Calculated properties

- KBiO2 (C2/c), Si(Bi) defect, site fraction 1/8: r2SCAN mean distance between the dopant and its 4 nearest neighbours 1.655 Å, ΔV/V (per-atom volumes) -0.296 %
- SiO2 (P2_1), Pd(Si) defect (site 2 of 2), site fraction 1/16: PBEsol mean distance between the dopant and its 4 nearest neighbours 1.903 Å, ΔV/V (per-atom volumes) -1.573 %